DFT results

[rev-vdW-DF2] Ru(EtCp)2 adsorbed on Al-terminated RuAl(100) precovered with 14.9 Al per nm², 1.61 nm² cell (remark: the layer is metastable): Bader net charge Q_ads = -0.13 e, work function shift upon adsorption = -0.32 eV, highest-frequency harmonic mode of the adsorbate = 3147 cm-1
[B2GP-PLYP-D3(BJ)//ωB97X-D3(BJ)] the gas-phase dissociative ionization e⁻ + NCl2Br → NClBr⁺ + Cl + 2 e⁻ (remark: not checked against measurements): Eth (thermochemical, 0 K) = 11.20 eV
[rev-vdW-DF2 with HSE06 band edges] sphalerite ZnSe, Cl(Se), chemical potentials referenced to the elemental phases (remark: not checked against measurements): formation energy (EF = Eg/2) = -0.27 eV, thermodynamically stable charge state at EF = E_VBM + Eg/2 = 1 e
[ωB97M-V//r²SCAN+rVV10 with a CCSD(T) cluster correction] SiO2(101) (α-cristobalite) with a surface hydroxyl density of 4.9 nm⁻² in the form of single silanols, etch step (*O)3SiF + HF(g) + H2O(g) → (*O)2SiF2 + *OH + H2O(g) (HF breaking the Si-O back bond, with H2O as the proton's relay), cell area 1.63 nm² (remark: not checked against measurements): total co-adsorption energy of the two molecules in the initial state, negative for binding = -1.15 eV, overall reaction energy, separated reactants to separated products = 0.19 eV, energy of the adsorbed products relative to the separated reactants, before desorption = -0.31 eV
[ωB97M-V/SMD//B3LYP-D4] second intermediate in the aqueous oxidation of the Ge-Ge bond of GeH(GeH3)(OH)-GeH3 (a cluster model of germanium) by peracetic acid, 3 further explicit waters, etchant at 1 mol/L, multistep oxidation; at this point: adduct: Wiberg bond index of the Ge–Ge bond to the leaving group = 0.97, IAO atomic charge at the Ge centre = 0.52 e, IAO charge on the leaving Ge = 0.29 e
[ωB97X-D3(BJ)] gaseous AsH2(NEtMe)⁺, doublet, cation of: (ethylmethylamino)arsine (remark: the ion is at best metastable): ZPE = 3.453 eV
[LAK on r²SCAN geometries] amorphous InGaZnO4 of low density (5.53 g/cm³), Ga atom (neighbours O at 1.84, 1.86, 1.88 and 1.88 Å; nearest metal In at 3.06 Å; 2.42 Å from the defect) at an O vacancy holding two H (charge +1; as two H on metals; the missing O was bonded to 2 In, 1 Ga and 1 Zn; nearest metals Ga at 1.7 Å, Zn at 2.0 Å, In at 2.6 Å, In at 2.9 Å and Ga at 3.1 Å) (remark: a learned potential made the glass; the structure isn't a minimum in HSE06; the isotropic part lacks core polarization; this form is never the stable one in HSE06): A_iso(⁶⁹Ga) = -69.6 MHz, ⁶⁹Ga principal hyperfine coupling (smallest in magnitude) = -66.7 MHz, ⁶⁹Ga HFC tensor principal value of intermediate magnitude = -69.2 MHz, largest-magnitude principal value of the ⁶⁹Ga hyperfine tensor = -73.0 MHz
[rev-vdW-DF2] reaction AlH(hfac)* → Al(hfac)* + H* on Al-terminated θ-CuAl2(001), hfac: hexafluoroacetylacetonate (remark: this method missed its lab check; the saddle has no imaginary mode on a rigid slab): forward barrier Ea,fwd, referenced to the adsorbed reactant = 1.02 eV
[optB88-vdW//rev-vdW-DF2] atomic F adlayer on N-terminated ε-TaN(10-11), A = 1.12 nm² (remark: not checked against measurements; the surface itself rearranges; at best metastable in rev-vdW-DF2; lies above a mixture of thinner and denser layers in rev-vdW-DF2; may be far too high, as forms that rebuild the surface were set aside): average formation energy per adsorbate at a coverage of 18.8 nm⁻², relative to gas-phase F2 = -3.62 eV
[rev-vdW-DF2] gaseous In(C17H32N3)(Me)2 (C17H32N3 has SMILES CCN(CC)C(=NC1CCCCC1)[N-]C1CCCCC1), from the crystal with space group C2/c, 2 formula units per primitive cell, hypothetical packing copied from the Al analogue: molecular dipole moment = 2.98 D, ⟨In–N⟩ = 2.250 Å, ⟨In–C⟩ = 2.176 Å
[r²SCAN with HSE06 band edges] Pb2ZrTiO6 [R3m], Hf(Pb), Wyckoff 3a site, 9-fold coordinated by O, mean neighbour distance 2.77 Å (remark: a lower state may be missing; a further charge may be stable): upper limit of the stable charge-state range = 2 e, lowest stable charge state q = 0.00 e
[harmonic transition-state theory on RPBE//rev-vdW-DF2] the reaction Ru(tmm)* → Ru* + tmm* on Ru(10-11), tmm: trimethylenemethane (remark: an earlier saddle may be higher): log10 of the forward rate constant in s⁻¹ at 200 °C = 8.9, log10 of the forward rate constant in s⁻¹ at 300 °C = 9.6, log10 of the forward rate constant in s⁻¹ at 400 °C = 10.1, log10 of the backward rate constant in site⁻¹ s⁻¹ at 300 °C and unit coverages = 9.7
[harmonic transition-state theory on rev-vdW-DF2] reaction Mo(Cp)* + O* → Mo* + cyclo[CH(O)CHCHCHCH]* on Mo(321) (remark: this method missed its lab check on barriers; only an estimate, as no saddle converged): log10(kf/s⁻¹) at 200 °C, per site at unit coverages = -12.9, log10(kf/s⁻¹) at 300 °C, per site at unit coverages = -8.2, log10(kf/s⁻¹) at 400 °C, per site at unit coverages = -4.9, log10 of the backward rate constant in site⁻¹ s⁻¹ at 300 °C and unit coverages = 7.9
[r²SCAN] a Ru vacancy in a stack of amorphous HfO2 between Ru(0001) electrodes, 4.2 Å inside the electrode from interface 1, at a site bonded to 12 Ru, 10.5×10¹³ per cm² (remark: one site in one model; only its sign was checked against measurements): Δφbn (positive if EWF rises) = -0.03 eV
[r²SCAN ΔSCF on r²SCAN+rVV10 geometries] fluorinated bixbyite In2O3(111), with 10.1 F per nm², surface In atom (bonded to 3 F and 3 O; 1.8 Å below the surface's top heavy atom) (remark: its lab check passed, but had no case like this; one of several forms of this termination): ΔBE(In 3d5/2) vs. the substrate peak = 0.08 eV, In 3d5/2 CLS in the initial-state approximation, relative to the substrate peak = -0.35 eV, screening component of the substrate-referenced indium 3d5/2 binding-energy shift = 0.43 eV
[HSE06 on r²SCAN geometries (VASP)] Ge [Fd-3m], Ni interstitial at an extrinsic (111) SF, charge state 0, relative to its most stable bulk site (remark: not checked against measurements): site energy ΔE for 6-fold Ge coordination, 1.6 Å from the central plane of the planar defect = -0.089 eV, site energy ΔE for 6-fold Ge coordination, 3.3 Å from the central plane of the planar defect = -0.111 eV
[transition-state theory on HSE06-D3(BJ)//r²SCAN+rVV10 with a CCSD(T) cluster correction] otherwise H-terminated Si(001)-(2×1) with rebonded SB steps, reaction SiH2Cl2(g) → SiH2Cl* + Cl* (dissociative adsorption) at the two atoms of the upper terrace's last dimer (bare Si and bare Si), surface supercell of 4.73 nm² (remark: r2SCAN+rVV10 missed its lab check on barriers): log10 r (r in s⁻¹ per free site), from the gas phase at 1 Torr and 400 °C = 1.1, log10 r (r in s⁻¹ per free site), from the gas phase at 1 Torr and 600 °C = 1.2, log10 r (r in s⁻¹ per free site), from the gas phase at 1 Torr and 800 °C = 1.3, log10 r (r in s⁻¹ per free site), from the gas phase at 1 Torr and 1000 °C = 1.4, base-10 logarithm of the rate constant (s⁻¹) at 400 °C, with the adsorbed state as the initial state = 9.9, base-10 logarithm of the rate constant (s⁻¹) at 600 °C, with the adsorbed state as the initial state = 10.3
[ωB97X-D3(BJ)] the gas-phase ligand exchange ScCp2Cl + BH3 → ScHCp2 + BH2Cl: entropy change of the reaction at 298 K and 1 bar = 11.9 J/(mol K), ΣZPE(products) − ΣZPE(reactants) = -3.4 kJ mol⁻¹
[optB88-vdW//rev-vdW-DF2] reaction 1/2 [RhCl(PF3)2]2(g) + 1/2 HCOOH(g) → Rh(s) + 2 PF3(g) + 1/2 CO2(g) + HCl(g) (remark: this method missed its lab check, putting depositions too far uphill): E_elec(products) − E_elec(reactants) = 1.11 eV, ΔG at 200 °C with each gas at 1 bar = -0.92 eV, ΔG at 300 °C with each gas at 1 bar = -1.30 eV, ΔG at 400 °C with each gas at 1 bar = -1.66 eV
[HSE06] amorphous Al2O3/bixbyite In2O3(001) heterostructure containing a near-interface N_O center with extra H, 0.1 Å past interface 1 into the bixbyite In2O3 (remark: one site in one model; the passivant doesn't stay bonded at the defect): total spin magnetization in charge state +1 = 1 μB, largest Hirshfeld-projected spin on any one atom, an N atom, charge state +1 = 0.83 μB
[rev-vdW-DF2] Co(CO)3 adsorbed on Co/Si-terminated CoSi2(110): nearest-neighbour Co_ads–Si_surf distance = 2.29 Å, nearest-neighbor distance from adsorbate Co to surface Co = 2.50 Å, nearest-neighbour C_ads–Co_surf distance = 1.98 Å, d_max(Co-C) within the adsorbate = 1.89 Å, d_max(C-O) within the adsorbate = 1.17 Å
[rev-vdW-DF2] SiHN(CH3)2(ads) on PtSi(011) (b < a < c setting) with outermost Si layer: nearest-neighbour N_ads–Si_surf distance = 1.93 Å, nearest-neighbor distance from adsorbate Si to surface Si = 2.31 Å, nearest-neighbour Si_ads–Pt_surf distance = 2.38 Å, C–N bond length in the adsorbate = 1.49 Å, N–Si bond length in the adsorbate = 1.92 Å, Si–H bond length in the adsorbate = 1.50 Å
[r²SCAN] wurtzite BeO, F(O), q = +1: distance of the fluorine atom from its nominal lattice position = 0.01 Å
[r²SCAN] rhombohedral BaTiO3, B(Ti) (remark: this charge state isn't settled): local magnetic moment on the B atom in charge state +2, within its PAW sphere = -0.01 μB
[r²SCAN+rVV10] short-circuited TiN(111)/Hf0.5Zr0.5O2(001)/TiN(111) capacitor with a polar Pca2_1 film and Ti-terminated electrodes, 4 cation planes thick, ordered alloy, rock-salt TiN strained to fit the film, abrupt single-domain model, polarization counted from cubic fluorite, polarity named as it started, planes counted from the interface that the polarization points away from (remark: not checked against measurements; the film didn't stay uniform, so its phase and any polarization are only the starting ones): average cation Bader charge in cation layer 1 = 2.17 e, average cation Bader charge in cation layer 2 = 2.64 e, average cation Bader charge in cation layer 3 = 2.55 e, average cation Bader charge in cation layer 4 = 2.00 e
[rev-vdW-DF2] HfB12 [Fm-3m] (remark: not checked against measurements): heat of formation = -0.2 eV atom⁻¹
[transition-state theory on r²SCAN+rVV10] amorphous HfO2 with 6.7 OH/nm², reaction O-H* + Hf(NMe2)4 → O-Hf(NMe2)3* + HNMe2 (Hf(NMe2)4 = tetrakis(dimethylamido)hafnium) at a full inhibitor layer of trichloro(propyl)silane (bound by Si(nPr)Cl3 + H* → SiC3H7Cl2* + HCl; 2.5 per nm²), A = 1.19 nm², P = 10 Pa (remark: not checked against measurements; a higher saddle may lie on the way; a surface atom is drawn up, over an unknown barrier; an unconfirmed saddle; one patch of a glass that a learned potential made; other bonds change too; the separated products may be too high; with estimated vibrations): log10 of the net rate per site in s⁻¹ at 150 °C, for this reaction in the absence of competing ones = -19.3, log10 of the net rate per site in s⁻¹ at 250 °C, for this reaction in the absence of competing ones = -16.9, log10 of the net rate per site in s⁻¹ at 350 °C, for this reaction in the absence of competing ones = -15.2
[PBE0-D3(BJ)//ωB97X-D3(BJ)] gas-phase ion-pair formation e⁻ + CuCp(NMe3) → Cu(NMe3)⁺ + Cp⁻ + e⁻ (remark: not checked against measurements): Eth (thermochemical, 0 K) = 7.00 eV
[transition-state theory on rev-vdW-DF2//r²SCAN+rVV10] clean W(110), reaction Ru(tmm)(CO)3 → Ru(tmm)(CO)2* + CO* (Ru(tmm)(CO)3 = tricarbonyl(trimethylenemethane)ruthenium) at a full inhibitor layer of pyridine (bound by pyridine → C5H4N* + ½ H2; 4.7 per nm²), A = 1.48 nm², P = 10 Pa (remark: not checked against measurements; a higher saddle may lie on the way; an unconfirmed saddle; the inhibitors move aside, over an unknown barrier; with estimated vibrations): log10 of the net rate per site in s⁻¹ at 150 °C, for this reaction in the absence of competing ones = -29.4, log10 of the net rate per site in s⁻¹ at 250 °C, for this reaction in the absence of competing ones = -24.4, log10 of the net rate per site in s⁻¹ at 350 °C, for this reaction in the absence of competing ones = -21.0
[LC-ωPBE-D3(BJ)/SMD//B3LYP-D4] Ga–O bond scission in GaF2(H2O)-OGa(OH)2(H2O), a molecular model of Ga2O3, via acidic hydrolysis with H3O⁺ in water, 3 additional explicit water molecules, 1 M etchant, hydrolysis (remark: this method missed its lab check; the metal has fewer neighbors than in many solids, so may react far more easily than its film; the metal may hold too few waters; ωB97M-V's barriers on metals are below measured ones; forms with a further bridge, which can be much lower, were left out): Gibbs free energy of activation ΔG‡ at 25 °C for the greatest climb from the reactants or any previously reached minimum = 36.7 kJ mol⁻¹, per-bond log10 TST rate (rate in s⁻¹) for 1 M etchant at T = 25 °C = 6.4
[PBEsol ΔSCF on r²SCAN+rVV10 geometries] amorphous Al2O3 with 7.2 OH groups/nm², surface O atom (bonded to H and Al, and to Si of the adsorbate; 0.1 Å below the adsorbate-free surface's top heavy atom) beside intact adsorbed SiHCl3, adsorbed at an areal density of 0.90/nm² (remark: its lab check passed, but had no case like this; one small patch, and a learned potential made the glass; the surface is metastable, as it has a lower form; at best metastable, as a reacted form is lower; a bond of the surface opens): O 1s BE (vs. E_vac of the adsorbate-free surface, one-point calibration to experiment) = 538.23 eV, ΔBE(O 1s) vs. the substrate peak = 2.19 eV
[r²SCAN] anatase TiO2 [I41/amd], (F(O)–Al(Ti)) defect complex, q = 0 (remark: such values missed their lab check, which had only other elements): initial-state Ti 2p core-level shift ΔEB with respect to the perfect crystal for the atom at 2.6 Å from the defect centre = 0.00 eV, initial-state Ti 2p core-level shift ΔEB with respect to the perfect crystal for the atom at 3.0 Å from the defect centre = -0.02 eV, ΔEB(Ti 2p) relative to the perfect crystal (initial state, mean of 2 atoms 3.2 Å from the defect centre) = -0.06 eV, initial-state Ti 2p core-level shift ΔEB with respect to the perfect crystal for the atom at 3.5 Å from the defect centre = 0.05 eV, initial-state Ti 2p core-level shift ΔEB with respect to the perfect crystal for the atom at 5.3 Å from the defect centre = 0.17 eV